At the transition-state theory on RPBE level, a single W adatom on Al(111) under 1.5% of biaxial compression (remark: not checked against measurements; the adatom is metastable, as it's lower once it enters or rearranges the surface; the prefactor is assumed, and may be tenfold off; only a scale, as the barrier is under 3 kT) shows an adatom hop rate per path along the easy diffusion direction at 100 °C of 4.7e+11 s⁻¹, an adatom hop rate per path along the easy diffusion direction at 250 °C of 1.5e+12 s⁻¹ and an adatom hop rate per path along the easy diffusion direction at 400 °C of 3e+12 s⁻¹.